Calculated properties

With DFT (PBEsol), we obtain for TaWMo2 (#225) a bulk modulus of 276 GPa.
Calculations on ordered Hf0.5Zr0.5Ni2Si2 (#65) with PET-OMAD-S (machine-learned potential) yield a bulk modulus of 172 GPa.
Calculations on ZnSiN2 (zinc silicon nitride) (#166) (under uniaxial strain of -1.5% in the [1-100] direction) with DFT (PBEsol) yield a bulk modulus of 262 GPa.
Calculations on TiAl3 (P4/mmm) with DFT (PBEsol) yield a bulk modulus of 96 GPa. In the lab, TiAl3 (tI8, I4/mmm) shows a bulk modulus of 105.6 GPa (polycrystal, average of single-crystal constants).
With DFT (PBE), we obtain for ordered La3Al0.5In0.5N (#225) a bulk modulus of 66 GPa.
Calculations on GaAlN2 (P4/mmm) (+1.2% biaxial strain in the (001) plane) with DFT (PBEsol) yield a bulk modulus of 234 GPa.
With DFT (PBEsol), we obtain for BaH2 (barium dihydride) (#225) a bulk modulus of 31 GPa.
With MACE-MPA-0 (machine-learned potential), we obtain for AgPdSn2 (P-3m1) a bulk modulus of 63 GPa.